Sc3SeTe in P21/m, monoclinic by rev-vdW-DF2 (remark: doubtful: it includes the strain energy of another functional's geometry) -> formation energy per atom -1.11 eV/atom
FeCo5Pt6 in P4/mmm by MACE-MPA-0 (machine-learned potential) -> formation energy per atom -0.11 eV/atom
Ba2Li2PSb in P-6m2, hexagonal by PET-OMat-S (machine-learned potential) -> formation energy per atom -0.91 eV/atom
zinc cadmium vanadium oxide ZnCdV2O7 in C2, monoclinic by LDA -> formation energy per atom -2.19 eV/atom
Hf2S3Se in P21/m, monoclinic, nanosheet, layer count 1 by r2SCAN+rVV10 (remark: doubtful: it includes the strain energy of another functional's geometry) -> formation energy per atom -1.73 eV/atom
Ca3Nb3Ir6AlZn2 in F222 by LDA (remark: doubtful: it includes the strain energy of another functional's geometry) -> formation energy per atom -0.43 eV/atom
bismuth sulfide BiS2 in C2/m, monoclinic by r2SCAN+rVV10 (remark: doubtful: it includes the strain energy of another functional's geometry) -> formation energy per atom -0.43 eV/atom
LiMoOsAl intermetallic in F-43m, cubic by MACE-MPA-0 (machine-learned potential) -> formation energy per atom -0.26 eV/atom
TeO2 in Fdd2 by OFR2 (remark: doubtful: it includes the strain energy of another functional's geometry) -> formation energy per atom -0.99 eV/atom [experiment: TeO2 (P41212): formation enthalpy = -77.69 kcal/mol (298 K)]
titanium rhodium silicide Ti2RhSi2 in P4/mbm, tetragonal by MACE-MPA-0 (machine-learned potential) -> formation energy per atom -0.87 eV/atom
S2Sb6Te7 in C2/m, monoclinic by GAM (remark: doubtful: it includes the strain energy of another functional's geometry) -> formation energy per atom 0.01 eV/atom
TiIr2 in Cmmm by r2SCAN+rVV10 (remark: doubtful: it includes the strain energy of another functional's geometry) -> formation energy per atom -0.86 eV/atom
cobalt selenide Co2Se3 in R-3c, rhombohedral by LDA -> formation energy per atom -0.39 eV/atom
Cs2PdAuO4 in Amm2 by PBEsol -> formation energy per atom -0.87 eV/atom
Mg2InBi intermetallic in Pmmn, orthorhombic by rev-vdW-DF2 (remark: doubtful: it includes the strain energy of another functional's geometry) -> formation energy per atom -0.09 eV/atom
La3Pt4Ge2 in C2/m by HSE06 (remark: doubtful: it includes the strain energy of another functional's geometry) -> formation energy per atom -1.19 eV/atom